{"formula": "(0001)-oriented PbBi4Te7 surface", "sg": "P-3m1", "case": "Te-terminated, with Bi, Te and Bi beneath, from the bulk band edges", "xc": "HSE06", "ionization potential [eV]": 5.3}
{"formula": "(011)-oriented Gd3MoO7 surface", "sg": "P212121", "case": "terminated by half a layer of O, with O, O, 2 O, 2 O, 3 Gd, 2 Mo, 3 Gd, 2 O, 2 O, O, O, 2 O and 2 O beneath, from the bulk band edges", "xc": "r2SCAN+U", "ionization potential [eV]": 5.1}
{"formula": "(11-20)-oriented RbSbF6 surface", "sg": "R-3", "case": "F-terminated, with F and F beneath, from the bulk band edges", "xc": "r2SCAN", "ionization potential [eV]": 10.3}
{"formula": "C24H22Na2O12P4", "sg": "P-1", "case": "(001) surface, ending in Na over O, from the bulk band edges", "xc": "HSE06", "ionization potential [eV]": 6.1}
{"formula": "(010)-oriented Ag2GeO3 surface", "sg": "P212121", "case": "Ag-terminated, with O and AgGe beneath, from the bulk band edges", "xc": "HSE06", "ionization potential [eV]": 6.8}
{"formula": "MgHf2O5", "sg": "Cmcm", "case": "(001) surface, ending in half a plane of MgO over O, from the bulk band edges", "xc": "r2SCAN", "ionization potential [eV]": 6.3}
{"formula": "(010)-oriented TmP5 surface", "sg": "P21/m", "case": "terminated by half a layer of TmP, with P beneath, from the bulk band edges", "xc": "HSE06", "remark": "4f levels left out", "ionization potential [eV]": 5.2}
{"formula": "CaTa2O6", "sg": "Pm-3", "case": "(100) surface, ending in half a plane of CaO2 over 2 O, from the bulk band edges", "xc": "r2SCAN", "ionization potential [eV]": 7.1}